With DFT-PBE, we obtain for a substitutional carbon impurity at the phosphorus site (C(P)) (site 2 of 2) in Al₄P₃As in P4̄m2 (under +1.5% of biaxial strain in the (001) plane, 1 in 12) a substitution energy of 2.84 eV.
Calculations on F substituting for O (next to 2 Ru and 1 W) in RuWO5 in Amm2 (10% F) with DFT-PBEsol yield a lattice constant a of 3.731 Å, a lattice constant b of 3.929 Å, a lattice constant c of 12.41 Å, a mean distance from the doped site to its 3 nearest neighbours of 2.133 Å and a change in volume per atom of 1.502 %.
Calculations on a substitutional nitrogen impurity at the sulfur site (N(S)) in CuLi₅O₂S in P4/mmm (1 in 4) with r2SCAN+rVV10 yield a largest spin moment on one atom of 0.549 μB.
Calculations on a two-dimensional crystal of Sc₃BiSeTe₅ in Cm (1 layer) with r2SCAN+D3(BJ)+SOC (remark: doubtful: it includes the strain energy of another functional's geometry) yield a cleavage energy of 0.34 J/m².